CsYTlInI6 in R3 was studied in LDA (remark: doubtful: it includes the strain energy of another functional's geometry), where its ΔH_mix relative to CsYTl2I6 (R3) and CsYIn2I6 (R3) equals -1.526 meV atom⁻¹.